Calculated properties

cubic ScZrRhCu (space group F-43m), (001) plane strained biaxially by +1.5% / GGA-PBEsol / near-Fermi-level density of states (DOS, window half-width ≈ 0.2 eV) 0.756 states/eV per atom / mean Fermi velocity ⟨vF⟩ 3.851 10⁵ m/s / total energy per atom referenced to zero strain 3.251 meV per atom / mean biaxial stress (tension positive) 2.094 GPa
tetragonal Ir2RhZn (space group I-4m2) / DFT-LDA / near-Fermi-level density of states (DOS, window half-width ≈ 0.2 eV) 0.613 states/eV per atom / mean Fermi velocity ⟨vF⟩ 4.210 10⁵ m/s
tetragonal Ta2W2Nb (space group I4mm) / HISS+SOC / near-Fermi-level density of states (DOS, window half-width ≈ 0.2 eV) 0.786 states/eV per atom
cubic Pt6AuSb (space group Fm-3m) / r2SCAN+D3(BJ) / near-Fermi-level density of states (DOS, window half-width ≈ 0.2 eV) 0.798 states/eV per atom
CrB-type VB (space group Cmcm) / DFT-LDA / near-Fermi-level density of states (DOS, window half-width ≈ 0.2 eV) 0.292 states/eV per atom / mean Fermi velocity ⟨vF⟩ 4.159 10⁵ m/s
hexagonal VRu3 (space group P63/mmc) / MS-B86bl / near-Fermi-level density of states (DOS, window half-width ≈ 0.2 eV) 1.353 states/eV per atom
tetragonal CaZnGeH (space group P4/nmm), lattice fixed to that of CaNiGeH / rev-vdW-DF2 / near-Fermi-level density of states (DOS, window half-width ≈ 0.2 eV) 0.255 states/eV per atom
tetragonal LaScPt2Zn (space group I-4m2), (001) plane strained biaxially by -1.5% / rMS-RPBEl / near-Fermi-level density of states (DOS, window half-width ≈ 0.2 eV) 0.667 states/eV per atom / total energy per atom referenced to zero strain 4.452 meV per atom / mean biaxial stress (tension positive) -2.172 GPa
orthorhombic ZrCd2 (space group Fddd), lattice fixed to that of ZrSn2 / SCAN / near-Fermi-level density of states (DOS, window half-width ≈ 0.2 eV) 1.052 states/eV per atom
hexagonal Ti4AsN2S (space group P-6m2) / SCAN / near-Fermi-level density of states (DOS, window half-width ≈ 0.2 eV) 0.344 states/eV per atom
rhombohedral YZrAs2 (space group R-3m) / optB88-vdW / near-Fermi-level density of states (DOS, window half-width ≈ 0.2 eV) 0.447 states/eV per atom / mean Fermi velocity ⟨vF⟩ 5.546 10⁵ m/s
hexagonal Ti4PdInC2 (space group P-6m2), lattice fixed to that of Ti4CuInC2 / SCAN / near-Fermi-level density of states (DOS, window half-width ≈ 0.2 eV) 0.657 states/eV per atom
delta-AuSn, (0001) plane strained biaxially by -2.4% / r²SCAN / near-Fermi-level density of states (DOS, window half-width ≈ 0.2 eV) 0.329 states/eV per atom / mean Fermi velocity ⟨vF⟩ 11.71 10⁵ m/s / mean biaxial stress (tension positive) -3.842 GPa
orthorhombic SnHgSeTe (space group Pmc21) / rVV10 / near-Fermi-level density of states (DOS, window half-width ≈ 0.2 eV) 0.319 states/eV per atom
tetragonal BaAuPb3 (space group I4mm) / r2SCAN+SOC / near-Fermi-level density of states (DOS, window half-width ≈ 0.2 eV) 0.378 states/eV per atom
trigonal In2NAs (space group P3m1), (10-10) plane strained biaxially by +3% / TM / near-Fermi-level density of states (DOS, window half-width ≈ 0.2 eV) 0.194 states/eV per atom
Sc2PdAg (space group P4/mmm) / vdW-DF-cx / near-Fermi-level density of states (DOS, window half-width ≈ 0.2 eV) 0.850 states/eV per atom / mean Fermi velocity ⟨vF⟩ 4.498 10⁵ m/s
hexagonal Ba2AgAuSb2 (space group P-6m2) / r²SCAN / near-Fermi-level density of states (DOS, window half-width ≈ 0.2 eV) 0.021 states/eV per atom
ε-Ti2N (space group P42/mnm) / MN15-L / near-Fermi-level density of states (DOS, window half-width ≈ 0.2 eV) 0.439 states/eV per atom
MgHfPd2 (space group Fm-3m), +3% biaxial strain in the (111) plane / HSE / near-Fermi-level density of states (DOS, window half-width ≈ 0.2 eV) 0.454 states/eV per atom / mean Fermi velocity ⟨vF⟩ 7.487 10⁵ m/s / total energy per atom referenced to zero strain 17.50 meV per atom / mean biaxial stress (tension positive) 5.471 GPa
tetragonal Mo2Ge3 (space group I4/mmm) / HSE / near-Fermi-level density of states (DOS, window half-width ≈ 0.2 eV) 0.450 states/eV per atom
monoclinic Ti5Al2 (space group C2/m), at 12 gigapascals / r²SCAN (remark: doubtful: the average over energy may be far from the value at the Fermi level itself, and can even change the other way) / near-Fermi-level density of states (DOS, window half-width ≈ 0.2 eV) 0.893 states/eV per atom
cubic Pt6AuAs (space group Fm-3m), lattice fixed to that of Pt6AuSb / AM05+SOC / near-Fermi-level density of states (DOS, window half-width ≈ 0.2 eV) 0.945 states/eV per atom
MnCuSe2 (space group P-4m2) / r2SCAN+rVV10 / near-Fermi-level density of states (DOS, window half-width ≈ 0.2 eV) 0.404 states/eV per atom / mean Fermi velocity ⟨vF⟩ 3.969 10⁵ m/s / spin polarization ratio near the Fermi energy 100 % / Voigt–Reuss–Hill shear modulus 14.56 GPa / Hill-averaged Young's modulus 37.55 GPa / elastic stiffness coefficient c11 66.97 GPa
Zr2SnC MAX phase / MS2 / near-Fermi-level density of states (DOS, window half-width ≈ 0.2 eV) 0.390 states/eV per atom
tetragonal Y2LuInO (space group P4/mmm) / HSEsol / near-Fermi-level density of states (DOS, window half-width ≈ 0.2 eV) 0.556 states/eV per atom
InGa2BAs4 (space group R3m), -2.4% biaxial strain in the (0001) plane, other dimensions held / v2-sregTM / near-Fermi-level density of states (DOS, window half-width ≈ 0.2 eV) 0.030 states/eV per atom
tetragonal NbTa2W3 (space group P4/mmm) / HSE / near-Fermi-level density of states (DOS, window half-width ≈ 0.2 eV) 0.615 states/eV per atom
monoclinic Nb2TaVC2 (space group Cm) / GGA-PBEsol / near-Fermi-level density of states (DOS, window half-width ≈ 0.2 eV) 0.376 states/eV per atom / Voigt–Reuss–Hill shear modulus 109.1 GPa / Hill-averaged Young's modulus 283.8 GPa / direction-averaged Drude plasma frequency 2.984 eV / bulk resistivity × MFP, directional mean 24.09 10⁻¹⁶ Ω m² / ν_VRH 0.301
tetragonal V3Mo2 (space group I4/mmm), lattice fixed to that of Ti3Mo2 / r2SCAN+D3(BJ) / near-Fermi-level density of states (DOS, window half-width ≈ 0.2 eV) 1.092 states/eV per atom
tetragonal ZrRhAg2 (space group I4/mmm) / HSE / near-Fermi-level density of states (DOS, window half-width ≈ 0.2 eV) 0.214 states/eV per atom / mean Fermi velocity ⟨vF⟩ 7.602 10⁵ m/s
orthorhombic Ta2MnVPt4 (space group Cmmm) / AM05 / near-Fermi-level density of states (DOS, window half-width ≈ 0.2 eV) 0.698 states/eV per atom / spin polarization ratio near the Fermi energy 5.16 % / maximum local spin moment 2.792 μ_B